DFT results

Compound & Space group & Method & Remark & Bulk modulus [GPa] \\
\hline
MoTaV$_6$ & No. 123 & PET-OMAD-S (machine-learned potential) & - & 174 \\
ordered InTe$_{0.25}$Se$_{0.5}$S$_{0.25}$ & No. 6 & MACE-MPA-0+D3(BJ) (machine-learned potential) & - & 23 \\
ordered In$_{0.5}$Al$_{0.5}$BP$_2$ & No. 25 & PBEsol & - & 108 \\
ordered Pd$_2$Ge$_{0.5}$Si$_{0.5}$ & No. 123 & PET-OMat-S (machine-learned potential) & - & 140 \\
Ag$_2$NaO$_6$Pd$_3$ & No. 10 & SevenNet-0 (machine-learned potential) & - & 91 \\
RhTa$_2$W & No. 225 & vdW-DF-cx & - & 263 \\
Ag$_3$C$_3$N$_3$S$_2$Te & No. 8 & PBEsol & doubtful: it relaxed to a cell whose proportions differ from the given one's by over 8% & 29 \\
Cd$_3$Hg$_3$S$_4$Se$_2$ & No. 8 & Stillinger-Weber (force field) & - & 61 \\
Ga$_2$STe$_2$ & No. 9 & PBEsol & - & 24 \\
HfMo$_2$Ta & No. 225 & SevenNet-0 (machine-learned potential) & - & 191 \\
BiLa$_4$Sb$_3$Y$_4$ & No. 107 & PET-MAD-S 1.6 (machine-learned potential) & - & 52 \\
La$_2$Si$_2$Te & No. 166 & PBEsol & - & 72 \\
Ba2Sr2Zn & P4/mmm & PET-OMat-S (machine-learned potential) & - & 13 \\
In2Ga3N5 & I-4m2 & PET-MAD-S 1.6+D3(BJ) (machine-learned potential) & - & 170 \\
Sr5CaAs4P2 & Amm2 & PET-OMAD-S (machine-learned potential) & - & 44 \\
BeCs$_4$Sb$_2$ & No. 166 & MACE-MPA-0 (machine-learned potential) & - & 12 \\
Cr$_3$TiW$_2$ & No. 38 & PBEsol & - & 254 \\
HfPtSi & Pnma & PBEsol & - & 210 \\
Ir2RhNi & I-4m2 & PBEsol & - & 328 \\
InO$_4$W & No. 65 & PET-MAD-S 1.6 (machine-learned potential) & - & 230 \\
CCuMgNi$_2$ & No. 123 & PBEsol & - & 178 \\
Au$_2$Na$_2$Te$_4$Th & No. 12 & PBEsol & - & 21 \\
ordered Cd$_{0.25}$Zn$_{0.75}$O & No. 115 & MACE-MPA-0 (machine-learned potential) & - & 115 \\
CGaMo$_2$ & No. 160 & PET-OMat-S (machine-learned potential) & - & 183 \\
W4Ti3 & R3m & EAM (force field) & - & 202 \\
TiNbMo4 & F-43m & SevenNet-0 (machine-learned potential) & - & 183 \\
CaCd$_2$La & No. 225 & r²SCAN & - & 43 \\
Mo$_3$Ni$_2$V$_3$ & No. 155 & PBEsol & - & 242 \\
BaMgOS & P63mc & PBEsol+U & - & 58 \\
F$_6$MgTi & No. 225 & PET-MAD-S 1.6 (machine-learned potential) & - & 81 \\
Fe3CoNi2 & P4/mmm & PBEsol & - & 194 \\
AlRhRuTi & No. 216 & r²SCAN & - & 228 \\